Crystal, Space group, experimental value, Theory, Result
IrLuC, P4/mmm, -, r2SCAN+rVV10, volume per atom 15.4 Å3/atom
PbIrRbH₆, R3m, -, G0W0 with spin-orbit coupling, theoretical VBM–CBM gap 3.38 eV
In₃TlBr₄, Pmmn, -, a fit to the RPA's screening (on r2SCAN's bands), range-separation parameter μ 1.13 Å⁻¹
ZrHf₂Se₆, P3̄1m, -, r2SCAN meta-GGA, net spin moment 0.00 μB/atom
chalcopyrite ZnGeAs₂, I4̄2d, hole mass = 0.4 m_e (chalcopyrite), r2SCAN+rVV10, mh* along the heaviest direction 0.32 m_0; energy separation between the highest and second-highest valence bands at the VBM k-point 0.09 eV; minimum energy separation to the next conduction band for states near the CBM 0.65 eV; minimum VB1–VB2 splitting over states near the VBM 0.02 eV; splitting between the spin-up and spin-down conduction band minima 0.00 eV; energy separation between the VBM and the opposite-spin valence band edge 0.00 eV
ThPbTe, P4/nmm, -, r2SCAN meta-GGA, electrical resistivity at 300 K 13.6 μΩ cm
BeLiB₂N₃, Cm, -, DFT (PBE), volume per atom 9.9 Å3/atom
GeNF, Pca2₁, -, DD-RSH-CAM with spin-orbit coupling, theoretical VBM–CBM gap 6.36 eV